At the r2SCAN+rVV10 level, chromium-doped zinc blende GaN, 4.17 at.% on the cation sublattice (unstressed, disorder represented by a single Ga46Cr2N48 quasirandom cell) shows an effective coordination number around Ga of 4.0, a mean bond distance of Ga to its bonded neighbours of 1.945 Å, an effective coordination number around Cr of 4.0, a mean bond distance of Cr to its bonded neighbours of 1.960 Å, an effective coordination number around N of 4.0 and a mean bond distance of N to its bonded neighbours of 1.945 Å.
At the r2SCAN+rVV10 level, monoclinic (P21/c) ZrO2 with Ga on 12.5% of the cation sites and compensating vacancies on 3.12% of the O sites (clamped to the polar phase's (111) plane at 0% biaxial strain, in its own lowest orientation, one quasi-random Zr28Ga4O62 cell) (remark: the monoclinic phase is strongly distorted) shows an effective coordination number around Ga of 4.8, a mean bond distance of Ga to its bonded neighbours of 1.936 Å, an effective coordination number around Zr of 6.1, a mean bond distance of Zr to its bonded neighbours of 2.123 Å, an effective coordination number around O of 3.1 and a mean bond distance of O to its bonded neighbours of 2.098 Å.
At the r2SCAN+rVV10 level, Zn-Sn co-doped h-BN-like GaN (12.5% Zn, 12.5% Sn of cation sites), constrained to be planar (unstressed, disorder represented by a single Ga36Zn6Sn6N48 quasirandom cell) shows an effective coordination number around Ga of 3.5, a mean bond distance of Ga to its bonded neighbours of 1.940 Å, an effective coordination number around Sn of 4.4, a mean bond distance of Sn to its bonded neighbours of 2.082 Å, an effective coordination number around Zn of 3.4 and a mean bond distance of Zn to its bonded neighbours of 2.006 Å.
According to r2SCAN+rVV10, Fe-substituted wurtzite GaN (4.17% cation-site substitution) (unstressed, disorder represented by a single Ga46Fe2N48 quasirandom cell) has an effective coordination number around Ga of 4.0, a mean bond distance of Ga to its bonded neighbours of 1.944 Å, an effective coordination number around Fe of 4.0, a mean bond distance of Fe to its bonded neighbours of 1.963 Å, an effective coordination number around N of 4.0 and a mean bond distance of N to its bonded neighbours of 1.945 Å.
According to r2SCAN+rVV10, GaN in the NaCl (B1) structure containing 2.08% lithium and 4.17% silicon on the metal sites (unstressed, disorder represented by a single Ga45Si2LiN48 quasirandom cell) has an effective coordination number around Ga of 5.9, a mean bond distance of Ga to its bonded neighbours of 2.099 Å, an effective coordination number around Li of 6.0, a mean bond distance of Li to its bonded neighbours of 2.209 Å, an effective coordination number around Si of 6.0 and a mean bond distance of Si to its bonded neighbours of 1.950 Å.
According to r2SCAN+rVV10, GaN in the NaCl (B1) structure containing 37.5% zinc and 12.5% tungsten on the metal sites (unstressed, disorder represented by a single Ga24Zn18W6N48 quasirandom cell) has an effective coordination number around Ga of 4.7, a mean bond distance of Ga to its bonded neighbours of 2.037 Å, an effective coordination number around Zn of 4.7, a mean bond distance of Zn to its bonded neighbours of 2.152 Å, an effective coordination number around W of 4.3 and a mean bond distance of W to its bonded neighbours of 1.942 Å.
According to r2SCAN+rVV10, GaN in the NaCl (B1) structure containing 8.33% calcium and 4.17% niobium on the metal sites (unstressed, disorder represented by a single Ga42Ca4Nb2N48 quasirandom cell) has an effective coordination number around Ga of 5.6, a mean bond distance of Ga to its bonded neighbours of 2.110 Å, an effective coordination number around Nb of 5.5, a mean bond distance of Nb to its bonded neighbours of 2.088 Å, an effective coordination number around Ca of 6.0 and a mean bond distance of Ca to its bonded neighbours of 2.311 Å.